Calculated properties

Compound  Symmetry  Functional  Remark  Energy of formation [eV/atom]
HfTiS$_{4}$  No. 12  r2SCAN+D3(BJ)  -  -1.72
Cr4Ga  I4/m  RPA@PBEsol  doubtful: it includes the strain energy of another functional's geometry  0.12
CaInI$_{3}$  No. 160  HSE06  doubtful: it includes the strain energy of another functional's geometry  -1.29
B$_{2}$PSb  No. 26  PET-MAD-S 1.6 (machine-learned potential)  -  0.02
Cd$_{4}$S$_{3}$Te  No. 65  PBEsol  -  -0.41
O2BrF  Cc  LDA  doubtful: it includes the strain energy of another functional's geometry  -0.36
CoRuNi$_{2}$  No. 6  r2SCAN  doubtful: it includes the strain energy of another functional's geometry  0.13
Ni$_{3}$Pd$_{6}$Sn$_{2}$Bi  No. 156  HSE06  -  -0.36
PdAlSn  No. 160  LDA  doubtful: it includes the strain energy of another functional's geometry  -0.28
U$_{2}$Ir$_{2}$In  No. 127  MACE-MPA-0 (machine-learned potential)  -  -0.45
Ti$_{6}$RuTeSe  No. 190  r2SCAN+SOC  -  -0.58
Mo$_{7}$Cu  No. 139  PET-OMat-S (machine-learned potential)  -  0.16
spinel MgV2O4  Fd-3m  r2SCAN  not the ground state  -2.79
Cd$_{2}$Zn$_{5}$S$_{7}$  No. 160  PBEsol  -  -0.73
IrCr$_{2}$AsO$_{8}$  No. 65  r2SCAN  doubtful  -1.70
BaZn$_{2}$As$_{2}$  No. 164  BEEF-vdW  -  -0.66
Hg$_{4}$Mg$_{3}$Se$_{2}$Te$_{5}$  No. 160  HSE06  doubtful: it includes the strain energy of another functional's geometry  -0.64
Sr$_{5}$CaLi$_{4}$  No. 123  PBEsol  -  0.02
Mn$_{5}$Au  No. 65  PBEsol  -  0.09
V$_{2}$Ru  No. 164  r2SCAN  -  -0.27
Co$_{3}$Rh$_{5}$  No. 123  r2SCAN+rVV10  doubtful: it includes the strain energy of another functional's geometry  0.05
NaAlS$_{2}$  No. 166  RPA@r2SCAN  -  -1.27
SrCa$_{2}$YTe$_{4}$  No. 10  r2SCAN+SOC  -  -1.82
KLi$_{3}$H$_{4}$Se$_{4}$  No. 3  PBEsol  -  -0.61
Mg$_{3}$STe$_{2}$  No. 44  PBEsol  -  -0.99
H$_{4}$SnNBr$_{3}$  No. 146  r2SCAN  -  -0.72
CuPdNi$_{2}$Al$_{2}$  No. 38  r2SCAN+rVV10  -  -0.44
TiCrP$_{8}$  No. 5  LDA  doubtful: it includes the strain energy of another functional's geometry  -0.40
BaLuTe2Cl  P4/mmm  HSE06  -  -1.89
SrNiPdAlSi  No. 28  MACE-MPA-0 (machine-learned potential)  -  -0.63
CsCoS$_{2}$  No. 160  PBEsol  -  -0.66
BaHfAs$_{2}$O$_{8}$  No. 164  r2SCAN  -  -2.45